Simulation summary

Sc3MgFe8 (R3m) / r2SCAN meta-GGA / B0: 114 GPa